Simulation summary

When the reaction Zr* + 4 F* + Ga(NMe2)3(g) → Zr vacancy + ZrF3(NMe2)(g) + GaF(NMe2)2(g) at a top Zr atom (originally bonded to 6 F) on (100)-oriented β-ZrF4 surface (simulation cell with a 1.54 nm² cross-section parallel to the surface) is calculated with ωB97M-V//r2SCAN+rVV10 (remark: r2SCAN+rVV10 missed its lab check on which materials etch), the energy of the overall reaction per atom removed is 3.94 eV. When Cl–H bond scission in adsorbed HCl on Rh(111) with a Cl precoverage of 4.0 × 10^14 cm⁻² (1.01 nm² of surface per periodic cell) is calculated with RPBE//rev-vdW-DF2 (remark: not checked against measurements; an adsorbed state may be short-lived), the reaction energy with each species adsorbed separately is -0.83 eV. When Br substituting for one Mo atom at a depth of 0.6 Å in Si-terminated Mo3Si(110) (Br displaced from the lattice site after relaxation) is calculated with r2SCAN+rVV10 on rescaled rev-vdW-DF2 geometries (remark: the same calculation in rev-vdW-DF2 missed its lab check on pure metals; metastable, as the impurity lies lower away from the site), the Br_Mo defect formation energy with chemical potentials fixed by gas-phase HBr minus ½ H2 for Br and the elemental solid for Mo is 1.24 eV and the segregation energy E_seg with respect to the same type of site at a depth of 4.1 Å (negative if this site is favoured) is -3.86 eV. When the Mo-doped (11-24)[1-100] symmetric tilt grain boundary in hcp Ru (GB solute coverage = 1.55 atoms nm⁻²) is calculated with r2SCAN (remark: this method missed its lab check), the lowest segregation energy E_seg,min with respect to the most stable solute site in bulk Ru (negative if bound) is -0.16 eV. When the recoil ejection of SiF3 from the surface of pristine Si(100) in the p(2×2) buckled-dimer reconstruction after an uptake of 6.8 HF nm⁻² (4.895 eV of recoil energy imparted along the outward normal to the entire SiF3 moiety, attached via 1 Si–Si bond with its Si lying 1.17 Å beneath the topmost atom, 1.18 nm² simulation cell, 0 K, single run) is calculated with r2SCAN molecular dynamics, the restoring force on SiF3 at 16.3 fs is 2.04 eV/Å, the restoring force on SiF3 at 34.3 fs is 2.28 eV/Å, the restoring force on SiF3 at 53.8 fs is 2.17 eV/Å, the restoring force on SiF3 at 82.3 fs is 1.73 eV/Å and the restoring force on SiF3 at 122.8 fs is 0.58 eV/Å. We ran r2SCAN+rVV10 on the reaction O-[C5H13O2Si]* + HfI4 → O-HfI3* + [C5H13O2Si]I at a full inhibitor layer of trimethoxy(propyl)silane (bound by Si(nPr)(OMe)3 + H* → SiC5H13O2* + CH4O; 2.8 per nm²) on OH-terminated amorphous SiO2 (4.1 OH nm⁻²) (cell footprint 1.45 nm²) (remark: not checked against measurements; one patch of a glass that a learned potential made; the separated products may be too high; the slab has a lower form) and found that its reaction energy from the separated reactants to the separated products is 0.00 eV. We ran r2SCAN on O at an interstitial site in low-density amorphous InGaZnO4, ρ = 5.24 g cm⁻³ (charge -2, as an oxide ion, with O bonded to Ga at 1.84 Å, Zn at 1.90 Å, In at 2.14 Å) (remark: a learned potential made the glass) and found that its maximum harmonic wavenumber ν̃_max of the defect atoms, host held fixed is 652 cm-1 and its QTAIM charge of that O atom is -1.30 e. When the 103° (1 3 -3)/(2 0 -3) asymmetric grain boundary in C54-TiSi2 (a < b < c setting) is calculated with r2SCAN, the ΔV/A is 0.11 Å, the minimum Si-Si internuclear distance is 2.26 Å, the smallest distance between an silicon atom and any titanium atom is 2.45 Å and the minimum Ti-Ti internuclear distance is 2.78 Å. When a recoiling O atom in MgO in Fm-3m (bonded to 6 Mg, 184-atom cell at 0 K, kicked along [-0.73 -0.14 -1], 37° from pointing at a bonded neighbour, on a line that passes 0.6 Å from the O atom 2.9 Å ahead) is calculated with r2SCAN molecular dynamics, the maximum kinetic energy of any atom other than the PKA at a recoil energy of 11.9 eV is 1.9 eV, the maximum kinetic energy of any atom other than the PKA at a recoil energy of 17.2 eV is 2.6 eV, the maximum kinetic energy of any atom other than the PKA at a recoil energy of 20.6 eV is 3.0 eV, the maximum kinetic energy of any atom other than the PKA at a recoil energy of 24.8 eV is 3.8 eV, the maximum kinetic energy of any atom other than the PKA at a recoil energy of 27.1 eV is 5.6 eV and the maximum kinetic energy of any atom other than the PKA at a recoil energy of 29.7 eV is 7.7 eV. We ran r2SCAN-D4/SMD//B3LYP-D4 with no outer waters on the aqueous conversion of [VO2(C6H5O2)(OH)]⁻ (tetrahedral, singlet, ligand bound by 1 phenolic O, protonated at phenolic O) to [VO(C6H4O2)(OH)2(H2O)]⁻ (octahedral, singlet, ligand bound by 2 phenolic O) (balanced by liquid water; ligand, in any protonation state: catecholate) (remark: not checked against measurements) and found that its Gibbs energy change under standard-state conditions at 25 °C is 3.6 kJ/mol. When the reaction H2O* + Cl* → HCl* + OH* on Mo(111) is calculated with optB88-vdW//rev-vdW-DF2 (remark: the same calculation in rev-vdW-DF2 missed its lab check; freeing the products takes more than this barrier; a lower minimum lies just before the saddle; only an estimate, as no saddle converged; a reactant or product has no intact minimum), the E_TS − E_IS, with the reactants adsorbed separately as the initial state is 1.41 eV. We ran PBEsol on an isolated Mo adatom on Cu(100) under 1.5% biaxial compressive strain (remark: the same calculation in r2SCAN+rVV10 missed its lab check on metal adatoms) and found that its atomic adsorption energy with respect to the isolated atom (negative means binding) is -3.147 eV. We ran RPBE//rev-vdW-DF2 on SiClN(CH3)2 adsorbed on Si-terminated PtSi(011) (axes b < a < c) (remark: the same calculation in rev-vdW-DF2 missed its lab check) and found that its formation energy referenced to gas-phase CH4, NH3, SiH4, HCl and H2 is 0.85 eV. When DyAlO3 with the ilmenite structure (cell relaxed at zero pressure) is calculated with PBEsol (remark: not checked against measurements; the ilmenite-type cell's phonons weren't tested), the ΔE vs. perovskite is 935.9 meV per formula unit. When the reaction Mo(NtBu)2(NMe2)2 → Mo(NtBu)2(NMe2)* + NMe2* (Mo(NtBu)2(NMe2)2 = bis(tert-butylimido)bis(dimethylamido)molybdenum) at a full inhibitor layer of pyridine (bound by pyridine → C5H4N* + ½ H2; 4.5 per nm²), less one molecule per cell, on TiN(100) (clean surface) (1.78 nm² supercell, gas pressure 10 Pa) is calculated with transition-state theory on r2SCAN+rVV10 (remark: not checked against measurements; a product has no bond to the surface, and might desorb; from a constrained structure, not a true saddle; with estimated vibrations), the log10(k_rev/s⁻¹) at 250 °C is 9.3. When a Zn atom (bonded to 4 O and 1 H; to 4 O without the defect; 1.82 Å from the defect) at interstitial H (charge -1; as H on metal; nearest metals In at 1.8 Å, Zn at 1.8 Å, In at 2.8 Å, Zn at 2.8 Å and Zn at 3.0 Å) in amorphous In-Ga-Zn oxide (In:Ga:Zn = 3:1:2) is calculated with LAK on r2SCAN geometries (remark: such values missed their lab check; a learned potential made the glass; usually not the lowest form at this charge; includes a lasting rearrangement of the glass), the ⁶⁷Zn C_Q is -24.2 MHz. When a Ga atom (bonded to 4 O; 3.07 Å from the defect) at an O vacancy (charge +2; the missing O was bonded to 3 Ga; nearest metals Ga at 2.1 Å, Ga at 2.1 Å, Ga at 2.3 Å, Ga at 2.7 Å and Ga at 3.1 Å) in am-Ga2O3 is calculated with r2SCAN (remark: such values missed their lab check; a learned potential made the glass), the NQCC C_Q for Ga-71 is -19.5 MHz and the asymmetry η_Q of the quadrupole coupling tensor is 0.67. When the reaction cyclo[CCHCHCHCHCH]* → CHCHCHCHCHC* on Al-terminated γ-TiAl(110) is calculated with harmonic transition-state theory on r2SCAN+rVV10//rev-vdW-DF2 (remark: the same calculation in rev-vdW-DF2 missed its lab check on barriers; the slab's lower magnetic state isn't used), the log10 k_fwd (s⁻¹) at 200 °C is 7.4, the log10 k_fwd (s⁻¹) at 300 °C is 8.1, the log10 k_fwd (s⁻¹) at 400 °C is 8.6 and the log10 k_b(300 °C) in s⁻¹, backward reaction is 3.4. When the gas-phase ligand exchange Ni(acac)2 + BH3 → NiH(acac) + BH2OC(CH3)(CHC(CH3)(O)) (acac: acetylacetonate) is calculated with transition-state theory with Eckart tunneling on ωB97M-V//ωB97X-D3(BJ) (remark: not checked against measurements; a ground state's spin is unsure), the log10 of the fraction of collisions leading to reaction at 100 °C (high-pressure limit) is -8.9, the log10 of the fraction of collisions leading to reaction at 200 °C (high-pressure limit) is -8.0, the log10 of the fraction of collisions leading to reaction at 300 °C (high-pressure limit) is -7.4 and the log10 of the fraction of collisions leading to reaction at 400 °C (high-pressure limit) is -7.0. We ran ωB97X-D3(BJ) on gaseous BI2⁺ (singlet, cation of: boron diiodide) and found that its zero point energy (ZPE) is 0.113 eV. We ran DD-PBE0 on HSE06 geometries on a vacancy of O next to a vacancy of O in α-Al2O3 in R-3c (charge -1, spin 1/2, about Ci symmetry, nucleus: O with 4 Al at 1.84 to 1.99 Å, 3.97 Å from the atom with the most spin, mean of 2 alike) and found that its Fermi contact hyperfine coupling a_iso of ¹⁷O is -42.3 MHz, its ¹⁷O axial hyperfine parameter b with A∥ = a + 2b is -3.09 MHz, its ¹⁷O quadrupolar coupling constant C_Q is 2.50 MHz and its Voronoi atomic spin population ρ is 0.024 electrons. We ran LAK ΔSCF on r2SCAN geometries on an O atom (of a hydroxyl; neighbours Zn at 1.92 Å (which has 3 O), Zn at 2.04 Å (5 O); H at 0.990 Å; 0.99 Å from the defect) at an O vacancy holding two H (charge +2; as one H on metal and a hydroxyl; the missing O was bonded to 1 In, 1 Ga and 2 Zn; nearest metals Ga at 1.9 Å, Zn at 2.0 Å, Zn at 2.2 Å, In at 3.1 Å and Ga at 3.5 Å) in a-In–Ga–Zn–O with cation ratio In:Ga:Zn = 1:3:6 (remark: a learned potential made the glass; without the cell's charged background, about 0.2 eV higher per unit of positive charge) and found that its O 1s XPS binding energy shift vs. the mean over O atoms in the defect-free film is 1.14 eV. When antipolar orthorhombic (Pbca) Hf0.5Zr0.5O2 doped with 6.25 cat.% Sc, charge-compensated by oxygen vacancies on 1.56% of the O sites (in-plane lattice fixed to the polar phase's (001) plane at +2% biaxial strain, most stable orientation of this phase, one Hf15Zr15Sc2O63 special quasirandom structure) is calculated with HSE06 on r2SCAN+rVV10 geometries (remark: not checked against measurements), the energy of the highest filled state with respect to the polar Pca2_1 film's, with the anions as the alignment reference is -0.09 eV and the ΔE_CBM vs polar Pca21 film (anion alignment) is 0.07 eV. When one Na atom on a substrate-free 1T-ZrS2 single layer with an isolated S vacancy in the upper atomic plane of S (at the saddle point for penetration through the sheet) is calculated with r2SCAN+rVV10, the z (mid-plane of the sheet = 0) is 1.50 Å, the Bader partial charge of sodium is 0.87 e, the Hirshfeld atomic spin moment, Na is 0.00 Bohr magnetons, the total magnetisation is 1 Bohr magnetons, the shortest Na–S distance d_min is 2.79 Å and the shortest Na–Zr distance d_min is 3.27 Å. When shear displacement by [0001] across the (10-10) plane in ZnO in #186 (interlayer distance across the slip plane: 1.87 Å) is calculated with LDA on r2SCAN geometries (remark: not checked against measurements; a relaxation didn't converge; the crystal came apart on this path, so it's no barrier to slip), the unstable stacking fault energy γ_usf with relaxation only normal to the slip plane is 2780 mJ/m². When Al(N(CH3)2)2 → Al(N(CH3)2) + N(CH3)2 (all species adsorbed, Al3Sc(111), Al/Sc termination) is calculated with r2SCAN+rVV10//rev-vdW-DF2 (remark: this method puts whole depositions too far uphill), the reaction energy with each species adsorbed separately is 0.32 eV. When an O interstitial defect neighboring an O interstitial defect (O_{i}–O_{i}) in β-Si3N4 (defect charge 0, N site with CN = 3, host d(N–Si) = 1.73–1.74 Å) is calculated with r2SCAN (remark: such values missed their lab check), the initial-state shift in Si 2p core-electron binding energy (ΔCEBE) from its perfect-crystal value, for a single atom 1.5 Å from the defect center is -0.44 eV, the initial-state shift in N 1s core-electron binding energy (ΔCEBE) from its perfect-crystal value, for a single atom 1.5 Å from the defect center is 2.07 eV, the initial-state shift in Si 2p core-electron binding energy (ΔCEBE) from its perfect-crystal value, for a single atom 1.8 Å from the defect center is 0.24 eV, the initial-state shift in Si 2p core-electron binding energy (ΔCEBE) from its perfect-crystal value, for a single atom 2.2 Å from the defect center is -0.09 eV, the initial-state N 1s BE shift vs. pristine bulk (one atom at 2.7 Å from the defect center, lower-valued of 2 distinct environments there) is 0.30 eV and the initial-state N 1s core-level binding energy shift relative to the pristine crystal for an atom 2.7 Å from the defect center (higher value of 2 inequivalent site types at that distance) is 3.44 eV. We ran r2SCAN+rVV10 on the reaction O-Hf(C5H5)(NMe2)2* + H2O → O-Hf(C5H5)(NMe2)(OH)* + HNMe2 (co-reactant's ligand exchange; following O-H* + HfCp(NMe2)3 → O-Hf(C5H5)(NMe2)2* + HNMe2; the grafted Hf is bonded to one O and one OH of the surface) on hydroxylated hexagonal-phase La2O3 (0001) (OH coverage = 10.0 nm⁻²) (cell cross-section 1.20 nm² parallel to the surface) (remark: other bonds change too) and found that its zero-point energy correction to the reaction energy from the separated reactants to the separated products is 0.07 eV. We ran RPBE//rev-vdW-DF2 on NH3* + Cl* → NH2* + HCl* on δ-Ni2Si(100) (Ni termination, b < a < c) (remark: not checked against measurements) and found that its reaction energy with each species adsorbed separately is 1.27 eV. When the transition state for the gas-phase protolysis reaction Ni(CH2CHCH2)2 + N2H4 → Ni(CH2CHCH2)(NH2NH) + CH3CHCH2 (singlet pathway) is calculated with ωB97X-D3(BJ), the r(H–C) for the bond being formed is 1.30 Å and the H–C Mayer bond order (forming bond) is 0.64. When an S atom (bonded to 2 Si and Ni of the surface) of adsorbed atomic S on bare NiSi(010), in the setting Pnma, whose b is the shortest axis (coverage 0.89 per nm²) is calculated with r2SCAN+rVV10 (remark: the thin slab distorts; the surface is metastable, as it has a lower form; a bond of the surface opens), the smallest r(S–Si) to a substrate atom is 2.21 Å, the longest adsorbate–surface S–Si bond is 2.24 Å, the interatomic distance of the S-Ni bond (adsorbate to substrate) is 2.35 Å and the vertical distance above the highest heavy atom of the adsorbate-free surface is 1.4 Å. When the gas-phase dissociation PCl2(OEt)⁺ → PCl(OEt)⁺ + Cl is calculated with ωB97M-V//ωB97X-D3(BJ) (remark: not checked against measurements), the 0 K dissociation energy is 1.65 eV.